Simulation summary

r2SCAN gives CuPd$_{5}$Se$_{8}$ (space group C2/m) (slab: large) (remark: −4.06 eV on another face) a r2SCAN adsorption energy of H relative to that of OOH of -4.51 eV.